Simulation summary

## Sn3SiS2Se6 in No. 164, lattice parameters set to Sn3GeS2Se6 values
PBE+D3(BJ) results
remark: doubtful: the gap is so narrow that the bands may be inverted
hole mass (harmonic mean over directions): 0.742 m_e